Q: What does r²SCAN+rVV10 give for a neutral Mg atom on In's site in InN(10-10) clean surface (1.61 nm² slab cell)?
A: The average magnesium–host bond length in the first atomic layer of the surface is 2.02 Å, the average Mg–host bond length for Mg in the second atomic layer is 2.07 Å, the avg. Mg-host bond length (Mg in atomic layer 3) is 2.10 Å, the mean length of the Mg atom's bonds to the host (in the fourth atomic layer) is 2.09 Å and the mean distance from magnesium in the sixth atomic layer to its bonded host neighbours is 2.10 Å.

Task: estimate the r²SCAN+rVV10 result for the reaction Mg (adatom) + Al (top layer) → Mg (top layer) + Al (adatom) (incorporation of an adatom) on clean AlN(10-10) (1.23 nm² cell).
Answer: avg. Mg-substrate bond distance (adatom) 2.20 Å and average Mg–host bond length for Mg in the top layer 2.00 Å